Relaxed structures from a DFT study of the reaction SiH3Cl(g) → SiH3* + Cl* (dissociative adsorption; SiH3 goes to the Ge rest atom and Cl to the Ge adatom) at an adatom and the nearest rest atom (bare Ge and bare Ge) on clean Ge(111)-2×2 with adatoms

They can include metastable forms and reference structures, such as a clean host or a free molecule. Learned potentials proposed many of the starting structures, and made any amorphous part.

A slab (ClGe99H15Si), relaxed in r2SCAN+rVV10 with the first 36 atoms held:
116
Lattice="13.8573 0 0 6.9286 12.0007 0 0 0 30" pbc="T T F"
H 0 0 6
H 6.929 0 6
H 3.464 2 6
H 10.393 2 6
H 6.929 4 6
H 13.857 4 6
H 3.464 6 6
H 10.393 6 6
H 6.929 8.001 6
H 13.857 8.001 6
H 10.393 10.001 6
H 17.322 10.001 6
Ge 0 0 7.54
Ge 6.929 0 7.54
Ge 3.464 2 7.54
Ge 10.393 2 7.54
Ge 6.929 4 7.54
Ge 13.857 4 7.54
Ge 3.464 6 7.54
Ge 10.393 6 7.54
Ge 6.929 8.001 7.54
Ge 13.857 8.001 7.54
Ge 10.393 10.001 7.54
Ge 17.322 10.001 7.54
Ge 2.309 0 8.357
Ge 9.238 0 8.357
Ge 5.774 2 8.357
Ge 12.703 2 8.357
Ge 2.309 4 8.357
Ge 9.238 4 8.357
Ge 5.774 6 8.357
Ge 12.703 6 8.357
Ge 9.238 8.001 8.357
Ge 16.167 8.001 8.357
Ge 5.774 10.001 8.357
Ge 12.703 10.001 8.357
Ge 2.305 0.008 10.807
Ge 5.774 2 10.759
Ge 12.711 2 10.808
Ge 2.305 3.993 10.808
Ge 9.234 4.008 10.807
Ge 5.782 6.001 10.808
Ge 12.703 6 10.759
Ge 9.234 7.993 10.807
Ge 16.162 8.009 10.808
Ge 5.773 10.001 10.76
Ge 12.711 10.001 10.808
Ge 16.162 11.994 10.808
Ge 4.631 0.019 11.596
Ge 8.061 2 11.597
Ge 4.631 3.979 11.595
Ge 11.56 4.019 11.596
Ge 14.989 6 11.596
Ge 4.631 8.02 11.597
Ge 11.56 7.979 11.595
Ge 8.06 10 11.595
Ge 18.487 11.98 11.597
Ge 1.155 2 11.669
Ge 8.084 6 11.668
Ge 15.013 10.001 11.671
Ge 4.66 0.073 14.046
Ge 7.996 2.001 14.046
Ge 4.662 3.925 14.045
Ge 11.589 4.075 14.048
Ge 14.925 6.001 14.046
Ge 11.59 7.926 14.045
Ge 18.517 8.074 14.048
Ge 7.996 10.002 14.044
Ge 18.518 11.927 14.048
Ge 15.012 2.003 14.144
Ge 8.084 6.001 14.145
Ge 15.01 10.002 14.148
Ge 10.392 1.999 14.474
Ge 3.464 5.996 14.472
Ge 10.391 9.998 14.472
Ge 0.004 0.008 15.001
Ge 3.457 1.999 15.002
Ge 6.932 4.007 15.002
Ge 13.86 3.994 15.003
Ge 10.386 6 15.003
Ge 6.932 7.994 15
Ge 13.861 8.006 15.004
Ge 17.314 10 15.005
Ge 13.859 11.996 15.003
Ge 10.389 2.019 16.867
Ge 17.315 6.02 16.864
Ge 10.389 10.021 16.864
Ge 6.844 0.151 17.504
Ge 3.635 2.01 17.504
Ge 6.838 3.862 17.504
Ge 13.772 4.153 17.506
Ge 10.563 6.013 17.505
Ge 13.768 7.864 17.505
Ge 6.846 8.15 17.499
Ge 17.488 10.011 17.509
Ge 20.699 11.866 17.501
Ge 9.289 0.102 18.024
Ge 12.594 2.007 18.027
Ge 9.287 3.923 18.027
Ge 16.221 4.099 18.02
Ge 5.663 6.007 18.023
Ge 16.213 7.918 18.031
Ge 9.293 8.103 18.021
Ge 12.595 10.008 18.022
Ge 9.289 11.921 18.03
Ge 5.776 2.003 18.763
Ge 12.703 6.008 18.765
Ge 5.783 10.005 18.754
Ge 10.384 2.007 19.46
Ge 17.315 6.002 19.457
Ge 10.395 10.005 19.459
Cl 14.835 10.013 20.916
H 17.417 8.782 21.291
H 17.427 11.22 21.302
Si 16.721 10.002 21.752
H 16.567 9.994 23.223

A slab (ClGe99H15Si), relaxed in r2SCAN+rVV10 with the first 36 atoms held:
116
Lattice="13.8573 0 0 6.9286 12.0007 0 0 0 30" pbc="T T F"
H 0 0 6
H 6.929 0 6
H 3.464 2 6
H 10.393 2 6
H 6.929 4 6
H 13.857 4 6
H 3.464 6 6
H 10.393 6 6
H 6.929 8.001 6
H 13.857 8.001 6
H 10.393 10.001 6
H 17.322 10.001 6
Ge 0 0 7.54
Ge 6.929 0 7.54
Ge 3.464 2 7.54
Ge 10.393 2 7.54
Ge 6.929 4 7.54
Ge 13.857 4 7.54
Ge 3.464 6 7.54
Ge 10.393 6 7.54
Ge 6.929 8.001 7.54
Ge 13.857 8.001 7.54
Ge 10.393 10.001 7.54
Ge 17.322 10.001 7.54
Ge 2.309 0 8.357
Ge 9.238 0 8.357
Ge 5.774 2 8.357
Ge 12.703 2 8.357
Ge 2.309 4 8.357
Ge 9.238 4 8.357
Ge 5.774 6 8.357
Ge 12.703 6 8.357
Ge 9.238 8.001 8.357
Ge 16.167 8.001 8.357
Ge 5.774 10.001 8.357
Ge 12.703 10.001 8.357
Ge 2.304 0.009 10.807
Ge 5.774 2.001 10.76
Ge 12.711 2.001 10.808
Ge 2.305 3.993 10.808
Ge 9.233 4.009 10.807
Ge 5.783 6 10.808
Ge 12.702 6.001 10.76
Ge 9.233 7.993 10.807
Ge 16.162 8.009 10.807
Ge 5.773 10.001 10.76
Ge 12.71 10.001 10.808
Ge 16.162 11.994 10.807
Ge 4.63 0.02 11.596
Ge 8.061 2 11.596
Ge 4.631 3.98 11.596
Ge 11.559 4.021 11.596
Ge 14.99 6 11.596
Ge 4.631 8.019 11.595
Ge 11.559 7.98 11.595
Ge 8.06 10 11.596
Ge 18.488 11.981 11.595
Ge 1.155 2 11.67
Ge 8.084 6 11.67
Ge 15.012 10.001 11.669
Ge 4.659 0.076 14.046
Ge 7.998 2.002 14.047
Ge 4.661 3.926 14.047
Ge 11.589 4.076 14.047
Ge 14.926 6.001 14.047
Ge 11.588 7.926 14.046
Ge 4.661 8.074 14.045
Ge 7.997 10.002 14.046
Ge 18.519 11.928 14.045
Ge 15.011 2.003 14.146
Ge 8.083 6.001 14.146
Ge 15.01 10.003 14.143
Ge 10.394 2 14.476
Ge 3.465 5.999 14.476
Ge 10.394 9.999 14.473
Ge 0.003 0.008 15.001
Ge 3.455 2.001 15.004
Ge 6.932 4.007 15.004
Ge 13.859 3.995 15.004
Ge 10.385 6 15.005
Ge 6.932 7.994 15.001
Ge 13.86 8.008 14.998
Ge 17.314 10.001 14.996
Ge 13.859 11.996 15
Ge 10.385 2.022 16.867
Ge 17.311 6.018 16.869
Ge 10.375 10.018 16.864
Ge 6.84 0.151 17.501
Ge 3.631 2.01 17.507
Ge 6.835 3.86 17.507
Ge 13.767 4.151 17.508
Ge 10.557 6.01 17.509
Ge 13.762 7.863 17.496
Ge 6.841 8.153 17.503
Ge 17.489 10.012 17.493
Ge 20.694 11.863 17.503
Ge 9.289 0.099 18.012
Ge 12.59 2.004 18.031
Ge 9.282 3.917 18.036
Ge 16.216 4.1 18.026
Ge 5.663 6.008 18.025
Ge 16.21 7.925 18.027
Ge 9.287 8.101 18.029
Ge 12.588 10.007 18.015
Ge 9.283 11.921 18.032
Ge 5.773 2 18.767
Ge 12.701 6.01 18.762
Ge 19.627 10.006 18.758
Ge 10.379 1.99 19.464
Ge 17.319 6.008 19.461
Ge 10.394 10.009 19.458
H 14.735 9.876 20.078
H 17.052 10.105 20.803
Si 15.637 10.066 21.238
Cl 15.164 11.864 22.119
H 15.421 8.99 22.229

A slab (ClGe99H15Si), relaxed in r2SCAN+rVV10 with the first 36 atoms held:
116
Lattice="13.8573 0 0 6.9286 12.0007 0 0 0 30" pbc="T T F"
H 0 0 6
H 6.929 0 6
H 3.464 2 6
H 10.393 2 6
H 6.929 4 6
H 13.857 4 6
H 3.464 6 6
H 10.393 6 6
H 6.929 8.001 6
H 13.857 8.001 6
H 10.393 10.001 6
H 17.322 10.001 6
Ge 0 0 7.54
Ge 6.929 0 7.54
Ge 3.464 2 7.54
Ge 10.393 2 7.54
Ge 6.929 4 7.54
Ge 13.857 4 7.54
Ge 3.464 6 7.54
Ge 10.393 6 7.54
Ge 6.929 8.001 7.54
Ge 13.857 8.001 7.54
Ge 10.393 10.001 7.54
Ge 17.322 10.001 7.54
Ge 2.309 0 8.357
Ge 9.238 0 8.357
Ge 5.774 2 8.357
Ge 12.703 2 8.357
Ge 2.309 4 8.357
Ge 9.238 4 8.357
Ge 5.774 6 8.357
Ge 12.703 6 8.357
Ge 9.238 8.001 8.357
Ge 16.167 8.001 8.357
Ge 5.774 10.001 8.357
Ge 12.703 10.001 8.357
Ge 2.306 0.008 10.807
Ge 5.775 2 10.76
Ge 12.711 2 10.808
Ge 2.306 3.993 10.807
Ge 9.234 4.008 10.807
Ge 5.783 6.001 10.808
Ge 12.703 6 10.76
Ge 9.234 7.993 10.807
Ge 16.162 8.009 10.807
Ge 5.773 10.001 10.76
Ge 12.712 10.001 10.808
Ge 16.162 11.993 10.808
Ge 4.631 0.019 11.595
Ge 8.062 2 11.596
Ge 4.631 3.98 11.596
Ge 11.56 4.019 11.597
Ge 14.99 6 11.596
Ge 4.631 8.019 11.596
Ge 11.56 7.979 11.595
Ge 8.061 10 11.594
Ge 18.488 11.98 11.596
Ge 1.156 2 11.669
Ge 8.085 5.999 11.668
Ge 15.013 10 11.671
Ge 4.662 0.075 14.045
Ge 7.999 2.001 14.047
Ge 4.663 3.926 14.047
Ge 11.59 4.074 14.048
Ge 14.927 6.001 14.047
Ge 11.591 7.925 14.046
Ge 4.661 8.075 14.047
Ge 7.999 10.002 14.044
Ge 18.519 11.926 14.047
Ge 1.155 2.003 14.143
Ge 8.084 6 14.143
Ge 15.011 10.002 14.147
Ge 10.394 1.998 14.477
Ge 3.466 5.998 14.477
Ge 10.395 9.999 14.47
Ge 0.006 0.008 14.998
Ge 3.457 2 15.001
Ge 6.934 4.006 15.002
Ge 13.861 3.994 15.003
Ge 10.386 6 15.003
Ge 6.934 7.993 14.997
Ge 13.862 8.007 15.003
Ge 17.314 10 15.004
Ge 13.861 11.996 15.003
Ge 10.384 2.012 16.869
Ge 17.307 6.023 16.869
Ge 10.37 10.015 16.86
Ge 6.842 0.148 17.505
Ge 3.632 2.009 17.503
Ge 6.836 3.858 17.504
Ge 13.77 4.152 17.507
Ge 10.56 6.008 17.505
Ge 13.764 7.864 17.504
Ge 6.845 8.146 17.498
Ge 17.489 10.009 17.506
Ge 20.698 11.866 17.498
Ge 9.286 0.094 18.028
Ge 12.592 2.005 18.026
Ge 9.284 3.917 18.03
Ge 16.218 4.098 18.026
Ge 5.663 6.005 18.023
Ge 16.209 7.925 18.038
Ge 9.29 8.097 18.027
Ge 12.586 10.006 18.004
Ge 9.286 11.919 18.032
Ge 5.784 10.004 18.75
Ge 5.772 2 18.764
Ge 12.701 6.006 18.764
Ge 10.384 2 19.463
Ge 17.32 6.005 19.458
Ge 10.403 10.006 19.454
H 17.312 9.652 20.73
Cl 14.499 10.245 21
Si 16.429 10.3 21.724
H 16.813 11.714 21.927
H 16.459 9.569 23.009
